Calculated properties

formula, symmetry, case, method, remark, substitution energy [eV]
triclinic NbS3, -, "germanium atom occupying a sulfur lattice site (Ge_{S}) (site 4 of 6), on 1 of 24 sublattice sites", DFT (LDA), doubtful: it includes the strain energy of another functional's geometry, 2.21
monoclinic Hg2Zn2SeTe3, "Pm, No. 6", "iodine atom occupying a selenium lattice site (I_{Se}) (site 1 of 2), on 1 of 4 sublattice sites", DFT-HSE06, doubtful: it includes the strain energy of another functional's geometry, 0.91
ecandrewsite (ZnTiO3), -, "mercury atom occupying a zinc lattice site (Hg_{Zn}), on 1 of 8 sublattice sites", DFT-PBEsol, -, 2.93
triclinic BaCaRu2O8, "P-1, No. 2", "nitrogen atom occupying an oxygen lattice site (N_{O}) (4-fold site), on 1 of 24 sublattice sites", DFT-HSE06, -, 3.00
tetragonal LaMnIn5, "P4/mmm, No. 123", "cadmium atom occupying an indium lattice site (Cd_{In}) (12-fold site), on 1 of 20 sublattice sites", PET-OMat-S (machine-learned potential), -, 0.21
rock-salt TaC, -, "sulfur atom occupying a carbon lattice site (S_{C}), on 1 of 27 sublattice sites", DFT-HSE06, -, 1.56
NbSiSb, P4/nmm, "Ga substituting for Sb, 1 in 8", DFT-r2SCAN, -, 0.12
cubic Cs2RbGaF6, "Fm-3m, No. 225", "selenium atom occupying a fluorine lattice site (Se_{F}), on 1 of 18 sublattice sites", DFT (LDA), doubtful: it includes the strain energy of another functional's geometry, 6.08
MgHgS2, I-42d, "Br substituting for S, 1 in 16", DFT-HSE06, doubtful: it includes the strain energy of another functional's geometry, 0.80
D019 WCo3, P63/mmc, "Y substituting for W, 1 in 6", SevenNet-l3i5 (machine-learned potential), -, 0.50
L12 Ni3Fe, "Pm-3m, No. 221", "tantalum atom occupying a nickel lattice site (Ta_{Ni}), on 1 of 24 sublattice sites", DFT (LDA), doubtful: it includes the strain energy of another functional's geometry, 0.00
InP, -, "boron atom occupying an indium lattice site (B_{In}), on 1 of 16 sublattice sites", DFT-PBEsol, -, 1.11
beta-Mn3Al9Si, -, "magnesium atom occupying a manganese lattice site (Mg_{Mn}), on 1 of 6 sublattice sites", DFT-PBEsol, doubtful, 2.23
tetragonal SrRuO3, "I4/mcm, No. 140", "hafnium atom occupying a strontium lattice site (Hf_{Sr}), on 1 of 8 sublattice sites", DFT-HSE06, doubtful: it includes the strain energy of another functional's geometry, -1.15
monoclinic YSc4AlN6, "Cm, No. 8", "sulfur atom occupying a nitrogen lattice site (S_{N}) (next to 1 Al, 3 Sc and 2 Y), on 1 of 12 sublattice sites", DFT-HSE06, -, 1.57
tetragonal Pt3CuAl2, "P4/mmm, No. 123", "silver atom occupying a copper lattice site (Ag_{Cu}), on 1 of 4 sublattice sites", BEEF-vdW, doubtful: it includes the strain energy of another functional's geometry, 0.33
VPt4SSe9, P3m1, "Te substituting for Se (site 8 of 9), 1 in 27", rVV10, "doubtful: the cells may differ in a second way, such as a distortion that only some of them made, so their differences needn't come from the stated change", 0.22
tetragonal Mn5NiS8, "I-4m2, No. 119", "iron atom occupying a manganese lattice site (Fe_{Mn}) (4-fold site), on 1 of 10 sublattice sites", vdW-DF-cx, doubtful: it includes the strain energy of another functional's geometry, 0.14
PtSi2, Pnnm, "Al substituting for Si, 1 in 16", r2SCAN+SOC, doubtful: it includes the strain energy of another functional's geometry, 0.01
tetragonal Zr2PdNiCu2In2, "P-4m2, No. 115", "cobalt atom occupying a nickel lattice site (Co_{Ni}), on 1 of 4 sublattice sites", MACE-MPA-0 (machine-learned potential), -, 0.45
NbMn4In, F-43m, "Ge substituting for In, 1 in 4", DFT-HSE06, doubtful: it includes the strain energy of another functional's geometry, 0.77
AlB2-type ScB2, "P6/mmm, No. 191", "carbon atom occupying a boron lattice site (C_{B}), on 1 of 16 sublattice sites", AM05, doubtful: it includes the strain energy of another functional's geometry, 0.42
AlSb, -, "lithium atom occupying an aluminum lattice site (Li_{Al}), on 1 of 27 sublattice sites", SevenNet-l3i5+D3(BJ) (machine-learned potential), -, -0.67
rhombohedral Sb2Se2Te, "R3m, No. 160", "gallium atom occupying an antimony lattice site (Ga_{Sb}) (next to 6 Se), on 1 of 14 sublattice sites", OFR2, doubtful: it includes the strain energy of another functional's geometry, -0.25
Tl2PdCl3Br, Amm2, "Cd substituting for Tl, 1 in 8", DFT-r2SCAN, -, 0.96
tetragonal PdCuZnAl, "P4mm, No. 99", "lithium atom occupying a zinc lattice site (Li_{Zn}), on 1 of 8 sublattice sites", DFT-r2SCAN, -, -0.16
orthorhombic Hf3InN, "Cmcm, No. 63", "lead atom occupying an indium lattice site (Pb_{In}), on 1 of 6 sublattice sites", PET-OMAD-S (machine-learned potential), -, 0.36
rhombohedral CoPd5, "R32, No. 155", "ruthenium atom occupying a cobalt lattice site (Ru_{Co}), on 1 of 4 sublattice sites", DFT-PBEsol, -, 0.60
CaMnF6, P312, "Sr substituting for Ca, 1 in 6", DFT-r2SCAN, -, -0.04
hexagonal HgO, -, "antimony atom occupying a mercury lattice site (Sb_{Hg}), on 1 of 12 sublattice sites", DFT (LDA), -, -1.38
CsCu3O2, P-3m1, "Ni substituting for Cu, 1 in 18", r2SCAN+rVV10, doubtful: it includes the strain energy of another functional's geometry, 0.39
triclinic Sb2S3, "P-1, No. 2", "lead atom occupying an antimony lattice site (Pb_{Sb}) (site 3 of 4), on 1 of 16 sublattice sites", vdW-DF3-opt1, doubtful: it includes the strain energy of another functional's geometry, 0.20